1. Na₃Li₂SbO₅ (Cm): r2SCAN meta-GGA mixing energy relative to Li₅SbO₅ and Na₅SbO₅ in the C2/m structure 37.42 meV/atom